Calculated properties

Compound & Symmetry & System & Method & Remark & Result \\
\hline
ordered Sr$_{0.25}$Ca$_{3.75}$Al$_{6}$O$_{13}$ & R3m, rhombohedral & - & r2SCAN & - & density ρ 2.63 g/cm³; E$_{hull}$ (compound itself excluded from the hull) 40 meV atom⁻¹; atomisation energy per atom 6.18 eV atom⁻¹ \\
LiAlCl$_{4}$ & P2$_{1}$/c, monoclinic & - & r2SCAN & - & density ρ 1.97 g/cm³; E$_{hull}$ (compound itself excluded from the hull) -27 meV atom⁻¹; atomisation energy per atom 3.63 eV atom⁻¹ \\
MnGa$_{7}$Mo$_{8}$O$_{32}$ & Fmm2, orthorhombic & - & HSE06 & the magnetic order is undecided & largest atomic magnetic moment 3.45 μ_B; magnetic polarization J 0.28 T; ferromagnetic stabilization energy relative to the lowest competing magnetic order 7 meV per magnetic atom \\
BiSe$_{2}$ & C2/m, monoclinic & (001) surface & r2SCAN+rVV10 & - & γ$_{surf}$ 0.26 J m-2 \\
Si19Te8 & R3c & Sb on Te's site & the study of a defect (r2SCAN, against HSE06's band edges) & - & energy of formation of the defect with the Fermi energy at the gap centre, in the growth limit that favours it 0.25 eV \\
Co2Te3O8 & C2/c & (111) surface & r2SCAN+U & - & H$_{2}$O adsorption energy (ΔE$_{ads}$) at a cationic metal or metalloid center -0.91 eV; NH$_{3}$ adsorption energy (ΔE$_{ads}$) at a cationic metal or metalloid center -1.15 eV; relative energy of adsorption ΔE$_{ad}$(H$_{2}$O) − ΔE$_{ad}$(NH$_{3}$) at a surface metal or metalloid ion 0.24 eV \\
K$_{2}$Mn$_{2}$C$_{12}$O$_{12}$·2H$_{2}$O & P2$_{1}$/c, monoclinic & - & r2SCAN & - & density ρ 2.44 g/cm³; E$_{hull}$ (compound itself excluded from the hull) 123 meV atom⁻¹; atomisation energy per atom 5.49 eV atom⁻¹ \\
HgAl$_{4}$P$_{4}$Se & R3m, rhombohedral & - & r2SCAN+rVV10 & - & shear modulus 41 GPa; elastic modulus (E) 105 GPa \\